With r2SCAN+rVV10, we obtain for amorphous Zn–Si–Ga–O (19 at.% Zn, 12.4 at.% Si, 9.9 at.% Ga and 58.7 at.% O) (remark: a learned potential made the glass) a density of 4.246 g/cm³, a Young's modulus of 83.7 GPa, a mean coordination of the cations of 4.21, a mean bond length of 1.857 Å and a formation energy of -2.18 eV/atom.

With r2SCAN+rVV10, we obtain for amorphous Ta–Ge–Ti–O (23.8 at.% Ta, 4.1 at.% Ge, 1.5 at.% Ti and 70.6 at.% O) (remark: a learned potential made the glass) a density of 6.707 g/cm³, a Young's modulus of 79.3 GPa, a mean coordination of the cations of 5.29, a mean bond length of 1.920 Å and a formation energy of -2.87 eV/atom.

Calculations on amorphous AsSbTeSe (atomic ratio As:Sb:Te:Se = 30:24:26:20) with r2SCAN+rVV10 (remark: a learned potential made the glass) yield a density of 5.354 g/cm³, a Young's modulus of 20.8 GPa, a mean coordination of 2.65, a mean bond length of 2.671 Å and a formation energy of 0.00149 eV/atom.

Calculations on amorphous SnGeTe (atomic ratio Sn:Ge:Te = 13:32:55) with r2SCAN+rVV10 (remark: a learned potential made the glass) yield a density of 5.697 g/cm³, a Young's modulus of 27.3 GPa, a mean coordination of 2.97, a mean bond length of 2.802 Å and a formation energy of -0.00172 eV/atom.

With r2SCAN+rVV10, we obtain for amorphous Sb11P8Se81 (remark: a learned potential made the glass) a density of 4.372 g/cm³, a Young's modulus of 16.5 GPa, a mean bond length of 2.426 Å and a formation energy of -0.00454 eV/atom.

Calculations on amorphous Ta–Ti–Ge–Zr–O (16.2 at.% Ta, 5.8 at.% Ti, 5.2 at.% Ge, 3.4 at.% Zr and 69.4 at.% O) with r2SCAN+rVV10 (remark: a learned potential made the glass) yield a density of 6.299 g/cm³, a Young's modulus of 92.2 GPa, a mean coordination of the cations of 5.48, a mean bond length of 1.945 Å and a formation energy of -2.92 eV/atom.

With r2SCAN+rVV10, we obtain for amorphous Al–Sr–Si–O (26.6 at.% Al, 11.2 at.% Sr, 3.7 at.% Si and 58.5 at.% O) (remark: a learned potential made the glass) a density of 3.376 g/cm³, a Young's modulus of 90.4 GPa, a mean coordination of the cations of 4.98, a mean bond length of 2.094 Å and a formation energy of -3.24 eV/atom.

Calculations on amorphous GeSbTeSe (atomic ratio Ge:Sb:Te:Se = 38:15:21:26) with r2SCAN+rVV10 (remark: a learned potential made the glass) yield a density of 5.288 g/cm³, a Young's modulus of 28.4 GPa, a mean coordination of 2.96, a mean bond length of 2.624 Å and a formation energy of -0.0289 eV/atom.

With r2SCAN+rVV10, we obtain for amorphous La–Si–O (22.2 at.% La, 14.8 at.% Si and 63 at.% O) (remark: a learned potential made the glass) a density of 5.076 g/cm³, a Young's modulus of 71.8 GPa, a mean coordination of the cations of 5.96, a mean bond length of 2.279 Å and a formation energy of -3.50 eV/atom.

Calculations on amorphous Hf–Si–Y–La–O (17.7 at.% Hf, 8.3 at.% Si, 6.6 at.% Y, 2.1 at.% La and 65.2 at.% O) with r2SCAN+rVV10 (remark: a learned potential made the glass) yield a density of 6.849 g/cm³, a Young's modulus of 117 GPa, a mean coordination of the cations of 5.85, a mean bond length of 2.105 Å and a formation energy of -3.58 eV/atom.

With r2SCAN, we obtain for CoBC glass (atomic ratio Co:B:C = 70:21:9) (remark: a learned potential made the glass) a density of 8.086 g/cm³, a mean coordination of 11.6, a mean bond length of 2.340 Å and a formation energy of 0.108 eV/atom.

Calculations on amorphous Si–Ca–Al–O (25.8 at.% Si, 7.6 at.% Ca, 2.9 at.% Al and 63.6 at.% O) with r2SCAN+rVV10 (remark: a learned potential made the glass) yield a density of 2.490 g/cm³, a Young's modulus of 66.5 GPa, a mean coordination of the cations of 4.40, a mean bond length of 1.852 Å and a formation energy of -3.08 eV/atom.

Calculations on CoGaNiB glass (atomic ratio Co:Ga:Ni:B = 38:19:18:25) with r2SCAN (remark: a learned potential made the glass) yield a density of 8.015 g/cm³, a mean coordination of 11.6, a mean bond length of 2.402 Å and a formation energy of -0.0808 eV/atom.

Calculations on amorphous Ta–Zr–Hf–O (11.9 at.% Ta, 10 at.% Zr, 9.4 at.% Hf and 68.7 at.% O) with r2SCAN+rVV10 (remark: a learned potential made the glass) yield a density of 7.579 g/cm³, a Young's modulus of 119 GPa, a mean coordination of the cations of 6.23, a mean bond length of 2.067 Å and a formation energy of -3.41 eV/atom.

With r2SCAN+rVV10, we obtain for amorphous B–Si–Y–O–N (24.9 at.% B, 10.3 at.% Si, 7.7 at.% Y, 32.6 at.% O and 24.6 at.% N) (remark: a learned potential made the glass) a density of 2.942 g/cm³, a Young's modulus of 93.9 GPa, a mean coordination of the cations of 3.84, a mean bond length of 1.777 Å and a formation energy of -2.09 eV/atom.

Calculations on amorphous Ge–Si–O (17.7 at.% Ge, 15.7 at.% Si and 66.7 at.% O) with r2SCAN+rVV10 (remark: a learned potential made the glass) yield a density of 3.078 g/cm³, a Young's modulus of 55.7 GPa, a mean coordination of the cations of 4.02, a mean bond length of 1.690 Å and a formation energy of -2.30 eV/atom.

Calculations on FeYB glass (atomic ratio Fe:Y:B = 63:24:13) with r2SCAN (remark: a learned potential made the glass) yield a density of 6.093 g/cm³, a mean coordination of 11.5, a mean bond length of 2.755 Å and a formation energy of 0.0736 eV/atom.

With r2SCAN+rVV10, we obtain for amorphous Si68Mg26P6 oxide (remark: a learned potential made the glass) a density of 2.504 g/cm³, a Young's modulus of 75.5 GPa, a mean coordination of the cations of 4.14, a mean bond length of 1.728 Å and a formation energy of -2.92 eV/atom.

Calculations on amorphous Sn76Hf24 oxide with r2SCAN+rVV10 (remark: a learned potential made the glass) yield a density of 7.148 g/cm³, a Young's modulus of 128 GPa, a mean coordination of the cations of 6.01, a mean bond length of 2.077 Å and a formation energy of -2.20 eV/atom.

Calculations on amorphous AsSbSe (atomic ratio As:Sb:Se = 14:22:64) with r2SCAN+rVV10 (remark: a learned potential made the glass) yield a density of 4.922 g/cm³, a Young's modulus of 17.3 GPa, a mean bond length of 2.552 Å and a formation energy of -0.104 eV/atom.

With a learned potential, we obtain for amorphous Si–Al–O (24.9 at.% Si, 10.2 at.% Al and 65 at.% O) a density of 2.320 g/cm³, a number density of 69.45 atoms/nm³ and a mean coordination of the cations of 4.041.

With a learned potential, we obtain for amorphous Ge34Ga8Te58 a density of 5.338 g/cm³, a number density of 30.83 atoms/nm³ and a mean coordination of 2.999.

With r2SCAN+rVV10, we obtain for amorphous Hf–Ta–O (17.1 at.% Hf, 14 at.% Ta and 69 at.% O) (remark: a learned potential made the glass) a density of 8.647 g/cm³, a Young's modulus of 119 GPa, a mean coordination of the cations of 6.16, a mean bond length of 2.049 Å and a formation energy of -3.38 eV/atom.

Calculations on amorphous In–Ga–Ge–O (23.1 at.% In, 11.7 at.% Ga, 4.3 at.% Ge and 60.9 at.% O) with r2SCAN+rVV10 (remark: a learned potential made the glass) yield a density of 6.171 g/cm³, a Young's modulus of 110 GPa, a mean coordination of the cations of 5.27, a mean bond length of 2.055 Å and a formation energy of -1.85 eV/atom.

With r2SCAN+rVV10, we obtain for amorphous Y–Al–Zr–Hf–O (27 at.% Y, 4.2 at.% Al, 3.9 at.% Zr, 3.5 at.% Hf and 61.5 at.% O) (remark: a learned potential made the glass) a density of 5.427 g/cm³, a Young's modulus of 123 GPa, a mean coordination of the cations of 6.08, a mean bond length of 2.219 Å and a formation energy of -3.76 eV/atom.

Calculations on amorphous Ga–Ge–O (30.3 at.% Ga, 8.1 at.% Ge and 61.6 at.% O) with r2SCAN+rVV10 (remark: a learned potential made the glass) yield a density of 4.997 g/cm³, a Young's modulus of 96.4 GPa, a mean coordination of the cations of 4.61, a mean bond length of 1.872 Å and a formation energy of -1.92 eV/atom.

Calculations on amorphous Ta58Nb42 oxide with r2SCAN+rVV10 (remark: a learned potential made the glass) yield a density of 5.801 g/cm³, a Young's modulus of 73.6 GPa, a mean coordination of the cations of 5.48, a mean bond length of 1.947 Å and a formation energy of -2.93 eV/atom.

With r2SCAN, we obtain for CoNbTa glass (atomic ratio Co:Nb:Ta = 66:18:16) (remark: a learned potential made the glass) a density of 10.69 g/cm³, a mean coordination of 12.4, a mean bond length of 2.656 Å and a formation energy of 0.0515 eV/atom.

Calculations on amorphous Sn–In–Zn–O (24 at.% Sn, 8.6 at.% In, 3.2 at.% Zn and 64.2 at.% O) with r2SCAN+rVV10 (remark: a learned potential made the glass) yield a density of 6.622 g/cm³, a Young's modulus of 123 GPa, a mean coordination of the cations of 5.77, a mean bond length of 2.088 Å and a formation energy of -1.75 eV/atom.

Calculations on amorphous Al–Ti–Ta–Hf–O (17.5 at.% Al, 8.8 at.% Ti, 7 at.% Ta, 1.8 at.% Hf and 64.9 at.% O) with r2SCAN+rVV10 (remark: a learned potential made the glass) yield a density of 5.036 g/cm³, a Young's modulus of 132 GPa, a mean coordination of the cations of 5.21, a mean bond length of 1.908 Å and a formation energy of -3.22 eV/atom.

Calculations on FeHfNi glass (atomic ratio Fe:Hf:Ni = 66:20:14) with r2SCAN (remark: a learned potential made the glass) yield a density of 9.877 g/cm³, a mean coordination of 12.5, a mean bond length of 2.686 Å and a formation energy of -0.0132 eV/atom.

With r2SCAN+rVV10, we obtain for amorphous GeSiSe (atomic ratio Ge:Si:Se = 26:34:40) (remark: a learned potential made the glass) a density of 3.953 g/cm³, a Young's modulus of 45.2 GPa, a mean coordination of 3.20, a mean bond length of 2.389 Å and a formation energy of -0.106 eV/atom.